DFT results

Lu2Ni2Al (space group Immm, orthorhombic) by r2SCAN with spin–orbit coupling (remark: not checked against measurements) -> electron-phonon coupling constant λ 0.293, transport e-ph coupling strength in the a direction, λ_tr,a 0.290, transport electron-phonon coupling constant λ_tr along b 0.306, transport EPC constant λ_tr (c axis) 0.332, ω_log 14.9 meV